First-principles data

With HSE06 on r2SCAN+rVV10 geometries, we obtain for orthorhombic antipolar HfO2 (space group No. 61, Pbca) containing barium on 3.12% and niobium on 6.25% of its cation sites (zero external stress, random alloy modelled by one Hf29Nb2BaO64 SQS) (remark: not checked against measurements) a highest filled level relative to the polar Pca21 phase's (aligned at the anions) of 0.08 eV and a lowest empty level relative to the polar Pca21 phase's (aligned at the anions) of 0.04 eV. Calculations on monoclinic (P21/c) Hf0.75Zr0.25O2 with Si on 6.25% of the cation sites (stress-free, one quasi-random Hf23Zr7Si2O64 cell) with HSE06 on r2SCAN+rVV10 geometries (remark: not checked against measurements) yield a highest filled level relative to the polar Pca21 phase's (aligned at the anions) of 0.01 eV and a lowest empty level relative to the polar Pca21 phase's (aligned at the anions) of -0.16 eV.